* CrFeNi14 (space group P4/mmm), Pd_Ni center (site 1 of 5), 1 out of 28: r2SCAN+rVV10 substitution energy 0.24 eV
* CoSn2 (space group I4/mcm), Ge_Co center, 1 out of 8: r²SCAN substitution energy 1.39 eV
* Ca4SeTe3 (space group Cmmm), S_Se center, 1 out of 4: r²SCAN substitution energy -0.06 eV
* K2HgSnSe4 (space group I-42m), In_Hg center, 1 out of 4: r²SCAN substitution energy -0.23 eV
* HfTi4C2N3 (space group I4mm), Nb substituting for Hf, 1 in 5: r²SCAN (remark: doubtful) substitution energy 1.32 eV
* Ta8Ag (space group I4/mmm), In_Ag center, 1 out of 5: r²SCAN substitution energy -0.68 eV
* Sc8Si3Te4Se (space group R-3m), Mo_Sc center (next to 3 Si and 3 Te), 1 out of 16: r2SCAN+SOC (remark: doubtful: it includes the strain energy of another functional's geometry) substitution energy 3.04 eV
* SrNiCuZn (space group R3m), Co_Ni center, 1 out of 8: r²SCAN substitution energy 1.02 eV
* Fe3Al2Si3 (space group P-1), W_Fe center (8-fold site), 1 out of 12: r²SCAN substitution energy 0.82 eV
* HfZrS2Se2 (space group P2/m), Bi_Se center (next to 3 Zr), 1 out of 8: SCAN+rVV10 (remark: doubtful: it includes the strain energy of another functional's geometry) substitution energy 2.85 eV
* Fe4IrCoGe2 (space group P-4m2), As_Ge center, 1 out of 8: r2SCAN+rVV10 (remark: doubtful: it includes the strain energy of another functional's geometry) substitution energy 0.49 eV
* chalcopyrite CuInSe2 (space group I-42d), S substituting for Se, 1 in 16: HSE (remark: doubtful: it includes the strain energy of another functional's geometry) substitution energy -0.05 eV
* SrIn6Ga2 (space group P4/mmm), Ge_Ga center, 1 out of 8: GGA-PBEsol substitution energy 0.08 eV
* Bi3S4 (space group R-3m), I_S center (3-fold site), 1 out of 16: LDA substitution energy 0.21 eV
* Ti5Ge3 (space group P6_3/mcm), Au_Ti center (15-fold site), 1 out of 20: optB88-vdW (remark: doubtful: it includes the strain energy of another functional's geometry) substitution energy 1.17 eV
* Ti3Zn3N (space group Fd-3m), Sn_Ti center, 1 out of 12: r²SCAN substitution energy 2.99 eV
* Pt7Cu2 (space group P-31m), Mn_Cu center, 1 out of 6: GGA-PBEsol substitution energy -0.78 eV
* La2PbTiO6 (space group R3), Cu substituting for Pb, 1 in 4: GGA-PBEsol substitution energy 1.19 eV
* AgAlS2 (space group P3m1), Ti_Ag center, 1 out of 9: LDA (remark: doubtful: it includes the strain energy of another functional's geometry) substitution energy 0.45 eV
* BiSbOS2 (space group Cmme), Se_S center (4-fold site), 1 out of 12: MACE-MPA-0+D3(BJ) (machine-learned potential) substitution energy 0.11 eV
* Sc3In7 (space group P-1), Hf_Sc center (next to 10 In and 2 Sc), 1 out of 9: HSE substitution energy 0.67 eV
* Sn2CN2O (space group Pccn), P_O center, 1 out of 8: HSE substitution energy 4.72 eV
* Ti3Al (space group P63/mmc), W substituting for Ti, 1 in 18: HSE (remark: doubtful: it includes the strain energy of another functional's geometry) substitution energy 0.44 eV
* SiN2 (space group Pa-3), Mo substituting for Si, 1 in 16: GGA-PBEsol substitution energy 5.40 eV